Simulation summary

Q: What does r2SCAN+rVV10 give for Cs2Hg3S4 (space group Ibam)?
A: The Cs 5p PDOS per atom integrated over occupied states is 6.0, the occupied Cs 5p band center relative to the valence band maximum is -7.83 eV, the Hg 5d PDOS per atom integrated over occupied states is 9.9, the occupied Hg 5d band center relative to the valence band maximum is -6.12 eV, the S 3p PDOS per atom integrated over occupied states is 5.1 and the occupied S 3p band center relative to the valence band maximum is -1.57 eV.

Task: estimate the r²SCAN result for YNi6Pt6 (space group Immm, orthorhombic).
Answer: Y 4d PDOS per atom integrated over occupied states 2.1, yttrium 4d band centre (filled states only, Fermi level at zero) -3.37 eV, Ni 3d PDOS per atom integrated over occupied states 8.7, nickel 3d band centre (filled states only, Fermi level at zero) -2.34 eV, Pt 5d PDOS per atom integrated over occupied states 9.1 and platinum 5d band centre (filled states only, Fermi level at zero) -3.41 eV

Task: estimate the r²SCAN result for Eu2AlSbO7 (space group Imma, orthorhombic).
Answer: Sb 5s PDOS per atom integrated over occupied states 0.7, occupied Sb 5s band center relative to the valence band maximum -8.79 eV, Sb 5p PDOS per atom integrated over occupied states 1.1, occupied Sb 5p band center relative to the valence band maximum -5.58 eV, O 2p PDOS per atom integrated over occupied states 5.0 and occupied O 2p band center relative to the valence band maximum -3.05 eV

Task: estimate the r2SCAN+U+rVV10 result for Cs2NaNiBr6 (space group P-3m1, trigonal).
Answer: Cs 5p PDOS per atom integrated over occupied states 6.0, cesium 5p band centre (filled states only, Fermi level at zero) -6.67 eV, Ni 3d PDOS per atom integrated over occupied states 8.3, nickel 3d band centre (filled states only, Fermi level at zero) -3.48 eV, Br 4p PDOS per atom integrated over occupied states 5.5 and bromine 4p band centre (filled states only, Fermi level at zero) -1.40 eV

Q: What does r²SCAN give for La2Ni5B4 (space group C2/m)?
A: The B 2p PDOS per atom integrated over occupied states is 2.7 and the boron 2p band centre (filled states only, Fermi level at zero) is -4.34 eV.

Task: estimate the r²SCAN result for CsCaP3O9 (space group Pnma, orthorhombic).
Answer: Cs 5p PDOS per atom integrated over occupied states 6.0, occupied Cs 5p band center relative to the valence band maximum -5.46 eV, P 3p PDOS per atom integrated over occupied states 1.1, occupied P 3p band center relative to the valence band maximum -5.27 eV, O 2p PDOS per atom integrated over occupied states 5.1 and occupied O 2p band center relative to the valence band maximum -2.54 eV

Task: estimate the r²SCAN result for CePt3B (space group P4mm, tetragonal).
Answer: Ce 5d PDOS per atom integrated over occupied states 2.1, cerium 5d band centre (filled states only, Fermi level at zero) -4.00 eV, Ce 4f PDOS per atom integrated over occupied states 1.2, cerium 4f band centre (filled states only, Fermi level at zero) -0.66 eV, Pt 5d PDOS per atom integrated over occupied states 8.8 and platinum 5d band centre (filled states only, Fermi level at zero) -4.02 eV

Q: What does r²SCAN give for ScFe4B4 (space group P21/m)?
A: The Sc 3d PDOS per atom integrated over occupied states is 1.8, the scandium 3d band centre (filled states only, Fermi level at zero) is -2.87 eV, the Fe 3d PDOS per atom integrated over occupied states is 6.8, the iron 3d band centre (filled states only, Fermi level at zero) is -2.75 eV, the B 2p PDOS per atom integrated over occupied states is 2.7 and the boron 2p band centre (filled states only, Fermi level at zero) is -4.57 eV.

Q: What does r2SCAN+rVV10 give for Cs2Si2Se5 (space group C2/c, monoclinic)?
A: The Cs 5p PDOS per atom integrated over occupied states is 6.0, the occupied Cs 5p band center relative to the valence band maximum is -7.70 eV, the Si 3p PDOS per atom integrated over occupied states is 2.3, the Se 4p PDOS per atom integrated over occupied states is 4.7 and the occupied Se 4p band center relative to the valence band maximum is -1.87 eV.

Q: What does r²SCAN give for Cs2KMn(CN)6 (space group P21/c, monoclinic)?
A: The C 2p PDOS per atom integrated over occupied states is 2.5, the occupied C 2p band center relative to the valence band maximum is -4.13 eV, the N 2p PDOS per atom integrated over occupied states is 3.6 and the occupied N 2p band center relative to the valence band maximum is -3.62 eV.

Q: What does r²SCAN give for DyNi2P2 (space group I4/mmm, tetragonal)?
A: The Dy 5d PDOS per atom integrated over occupied states is 2.4, the dysprosium 5d band centre (filled states only, Fermi level at zero) is -3.88 eV, the Ni 3d PDOS per atom integrated over occupied states is 8.9, the nickel 3d band centre (filled states only, Fermi level at zero) is -2.55 eV, the P 3p PDOS per atom integrated over occupied states is 3.7 and the phosphorus 3p band centre (filled states only, Fermi level at zero) is -5.38 eV.

Q: What does r²SCAN give for HfTi2Rh (space group Immm, orthorhombic)?
A: The Hf 5d PDOS per atom integrated over occupied states is 3.0, the hafnium 5d band centre (filled states only, Fermi level at zero) is -2.31 eV, the Ti 3d PDOS per atom integrated over occupied states is 2.9, the titanium 3d band centre (filled states only, Fermi level at zero) is -1.36 eV, the Rh 4d PDOS per atom integrated over occupied states is 8.3 and the rhodium 4d band centre (filled states only, Fermi level at zero) is -3.36 eV.

Task: estimate the r2SCAN+U result for Co3OF5 (space group P21, monoclinic).
Answer: Co 3d PDOS per atom integrated over occupied states 7.0, occupied Co 3d band center relative to the valence band maximum -2.98 eV, O 2p PDOS per atom integrated over occupied states 5.0, occupied O 2p band center relative to the valence band maximum -2.75 eV, F 2p PDOS per atom integrated over occupied states 5.7 and occupied F 2p band center relative to the valence band maximum -4.46 eV

Q: What does r²SCAN give for Sr2Pt3Ga5 (space group Ibam, orthorhombic)?
A: The Pt 5d PDOS per atom integrated over occupied states is 9.0, the platinum 5d band centre (filled states only, Fermi level at zero) is -3.54 eV, the Ga 4s PDOS per atom integrated over occupied states is 1.2, the gallium 4s band centre (filled states only, Fermi level at zero) is -6.49 eV, the Ga 4p PDOS per atom integrated over occupied states is 2.3 and the gallium 4p band centre (filled states only, Fermi level at zero) is -3.17 eV.

Q: What does r²SCAN give for Hf2ON2 (space group P1, triclinic)?
A: The Hf 5d PDOS per atom integrated over occupied states is 1.9, the occupied Hf 5d band center relative to the valence band maximum is -3.37 eV, the O 2p PDOS per atom integrated over occupied states is 5.0, the occupied O 2p band center relative to the valence band maximum is -4.15 eV, the N 2p PDOS per atom integrated over occupied states is 4.2 and the occupied N 2p band center relative to the valence band maximum is -2.21 eV.

Task: estimate the r²SCAN result for Sc4Hf3Zr (space group C2/m, monoclinic).
Answer: Sc 3d PDOS per atom integrated over occupied states 1.8, scandium 3d band centre (filled states only, Fermi level at zero) -1.00 eV, Hf 5d PDOS per atom integrated over occupied states 3.1, hafnium 5d band centre (filled states only, Fermi level at zero) -1.22 eV, Zr 4d PDOS per atom integrated over occupied states 3.2 and zirconium 4d band centre (filled states only, Fermi level at zero) -1.18 eV

Task: estimate the r²SCAN result for LaMg8Cu4 (space group I4/mmm).
Answer: La 5d PDOS per atom integrated over occupied states 3.3, lanthanum 5d band centre (filled states only, Fermi level at zero) -1.39 eV, La 4f PDOS per atom integrated over occupied states 0.1, lanthanum 4f band centre (filled states only, Fermi level at zero) -1.27 eV, Cu 3d PDOS per atom integrated over occupied states 9.8 and copper 3d band centre (filled states only, Fermi level at zero) -2.97 eV

Task: estimate the r²SCAN result for La2Pd3InGa4 (space group P-4m2, tetragonal).
Answer: In 5s PDOS per atom integrated over occupied states 0.9, indium 5s band centre (filled states only, Fermi level at zero) -6.24 eV, In 5p PDOS per atom integrated over occupied states 2.1, indium 5p band centre (filled states only, Fermi level at zero) -3.32 eV, Ga 4s PDOS per atom integrated over occupied states 1.1 and gallium 4s band centre (filled states only, Fermi level at zero) -6.45 eV

Q: What does r2SCAN+rVV10 give for Pd5IrSe12 (space group C2/m, monoclinic)?
A: The Pd 4d PDOS per atom integrated over occupied states is 8.7, the palladium 4d band centre (filled states only, Fermi level at zero) is -4.04 eV, the Ir 5d PDOS per atom integrated over occupied states is 7.6, the iridium 5d band centre (filled states only, Fermi level at zero) is -2.78 eV, the Se 4p PDOS per atom integrated over occupied states is 4.3 and the selenium 4p band centre (filled states only, Fermi level at zero) is -3.39 eV.

Task: estimate the r²SCAN result for Ca5Ge2N6 (space group C2/m, monoclinic).
Answer: Ge 4s PDOS per atom integrated over occupied states 1.0, occupied Ge 4s band center relative to the valence band maximum -10.00 eV, Ge 4p PDOS per atom integrated over occupied states 1.2, occupied Ge 4p band center relative to the valence band maximum -3.32 eV, N 2p PDOS per atom integrated over occupied states 4.6 and occupied N 2p band center relative to the valence band maximum -1.61 eV

Q: What does r²SCAN give for La6Fe2Au (space group Immm, orthorhombic)?
A: The La 5d PDOS per atom integrated over occupied states is 2.3, the lanthanum 5d band centre (filled states only, Fermi level at zero) is -1.36 eV, the La 4f PDOS per atom integrated over occupied states is 0.1, the lanthanum 4f band centre (filled states only, Fermi level at zero) is -1.12 eV, the Fe 3d PDOS per atom integrated over occupied states is 6.7 and the iron 3d band centre (filled states only, Fermi level at zero) is -2.35 eV.

Task: estimate the r²SCAN result for Ti3Ir2Ga (space group P4/mmm, tetragonal).
Answer: Ga 4p PDOS per atom integrated over occupied states 2.5 and gallium 4p band centre (filled states only, Fermi level at zero) -3.07 eV

Q: What does r2SCAN+rVV10 give for Rb2H2Te (space group C2/c, monoclinic)?
A: The Rb 4p PDOS per atom integrated over occupied states is 6.0, the occupied Rb 4p band center relative to the valence band maximum is -10.92 eV, the H 1s PDOS per atom integrated over occupied states is 1.0, the occupied H 1s band center relative to the valence band maximum is -7.03 eV, the Te 5s PDOS per atom integrated over occupied states is 1.8 and the occupied Te 5s band center relative to the valence band maximum is -8.61 eV.

Q: What does r²SCAN give for CoZn2 (space group Cmcm, orthorhombic)?
A: The Co 3d PDOS per atom integrated over occupied states is 8.0, the cobalt 3d band centre (filled states only, Fermi level at zero) is -2.17 eV, the Zn 3d PDOS per atom integrated over occupied states is 10 and the zinc 3d band centre (filled states only, Fermi level at zero) is -7.79 eV.

Q: What does r²SCAN give for AgIn2Ga (space group Amm2, orthorhombic)?
A: The Ag 4d PDOS per atom integrated over occupied states is 9.7, the silver 4d band centre (filled states only, Fermi level at zero) is -5.50 eV, the In 5s PDOS per atom integrated over occupied states is 1.3, the indium 5s band centre (filled states only, Fermi level at zero) is -4.88 eV, the In 5p PDOS per atom integrated over occupied states is 1.8 and the indium 5p band centre (filled states only, Fermi level at zero) is -3.58 eV.

Task: estimate the r²SCAN result for Sr2AgIn4Ga3 (space group P-4m2, tetragonal).
Answer: Ag 4d PDOS per atom integrated over occupied states 9.8, silver 4d band centre (filled states only, Fermi level at zero) -5.08 eV, In 5s PDOS per atom integrated over occupied states 1.1, indium 5s band centre (filled states only, Fermi level at zero) -5.87 eV, In 5p PDOS per atom integrated over occupied states 2.3 and indium 5p band centre (filled states only, Fermi level at zero) -3.05 eV

Task: estimate the r²SCAN result for BiPO4 (space group I41/amd).
Answer: Bi 6s PDOS per atom integrated over occupied states 1.9, occupied Bi 6s band center relative to the valence band maximum -7.37 eV, Bi 6p PDOS per atom integrated over occupied states 1.1, occupied Bi 6p band center relative to the valence band maximum -4.49 eV, P 3p PDOS per atom integrated over occupied states 1.0 and occupied P 3p band center relative to the valence band maximum -4.89 eV

Task: estimate the r2SCAN+U result for CoTi3Sn2(PO4)6 (space group P1, triclinic).
Answer: Co 3d PDOS per atom integrated over occupied states 7.2, occupied Co 3d band center relative to the valence band maximum -2.15 eV, Ti 3d PDOS per atom integrated over occupied states 1.9, occupied Ti 3d band center relative to the valence band maximum -4.79 eV, Sn 5s PDOS per atom integrated over occupied states 1.8 and occupied Sn 5s band center relative to the valence band maximum -3.49 eV

Q: What does r²SCAN give for Sr2Ir2GaSi (space group P4mm)?
A: The Ir 5d PDOS per atom integrated over occupied states is 8.2, the iridium 5d band centre (filled states only, Fermi level at zero) is -3.13 eV, the Ga 4s PDOS per atom integrated over occupied states is 1.4, the gallium 4s band centre (filled states only, Fermi level at zero) is -6.78 eV, the Ga 4p PDOS per atom integrated over occupied states is 2.7 and the gallium 4p band centre (filled states only, Fermi level at zero) is -2.72 eV.

Task: estimate the r²SCAN result for Ga2TiO5 (space group C2/c).
Answer: Ga 4s PDOS per atom integrated over occupied states 0.5, occupied Ga 4s band center relative to the valence band maximum -5.74 eV, Ga 4p PDOS per atom integrated over occupied states 0.7, occupied Ga 4p band center relative to the valence band maximum -3.62 eV, Ti 3d PDOS per atom integrated over occupied states 1.9 and occupied Ti 3d band center relative to the valence band maximum -3.20 eV

Q: What does r²SCAN give for LaRhAu2 (space group I4/mmm, tetragonal)?
A: The Au 5d PDOS per atom integrated over occupied states is 9.6 and the gold 5d band centre (filled states only, Fermi level at zero) is -4.40 eV.

Task: estimate the r2SCAN+U result for Mn2SiO5 (space group Pnnm, orthorhombic).
Answer: Mn 3d PDOS per atom integrated over occupied states 4.9, occupied Mn 3d band center relative to the valence band maximum -3.70 eV, Si 3p PDOS per atom integrated over occupied states 0.9, occupied Si 3p band center relative to the valence band maximum -5.08 eV, O 2p PDOS per atom integrated over occupied states 5.1 and occupied O 2p band center relative to the valence band maximum -3.74 eV